DFT results

Task: estimate the DFT (PBE) result for C2Cs2Pt (No. 164) (remark: doubtful).
Answer: reciprocal of the direction-averaged inverse hole effective mass 0.401 m_e

Task: estimate the DFT (PBEsol) result for TiCrN2 (P4/mmm) (3 + 3 superlattice) (remark: not the ground state).
Answer: near-Fermi-level density of states (DOS, window half-width ≈ 0.4 eV) 0.613 states/eV per atom, spin polarisation near the Fermi level 34.40 % and highest spin magnetic moment among all atomic sites 1.935 μ_B

Q: What does r2SCAN meta-GGA give for Sn2GeSiO8 (I-4) (remark: doubtful)?
A: The reciprocal of the direction-averaged inverse hole effective mass is 8.486 m_e.

Task: estimate the r²SCAN+D4 result for an ultrathin sheet of GaInTe2 (two monolayers in the same orientation, tellurium above gallium).
Answer: theoretical E_gap 1.2 eV

Task: estimate the PET-MAD-S 1.6+D3(BJ) (machine-learned potential) result for an ultrathin sheet of InTe (2L, θ = 180°, Te atop In).
Answer: adhesion energy between the two layers 0.290 J m-2

Q: What does DFT-LDA give for CoIrRu (No. 156)?
A: The near-Fermi-level density of states (DOS, window half-width ≈ 0.4 eV) is 1.284 states/eV per atom, the spin polarisation near the Fermi level is -3.11 % and the highest spin magnetic moment among all atomic sites is 0.841 μ_B.

Q: What does DFT (PBE) give for N2WZr (No. 164)?
A: The near-Fermi-level density of states (DOS, window half-width ≈ 0.4 eV) is 0.334 states/eV per atom.

Task: estimate the WC result for Ge3Pd4Si (No. 6) (remark: doubtful: it includes the strain energy of another functional's geometry).
Answer: heat of formation -0.5 eV/atom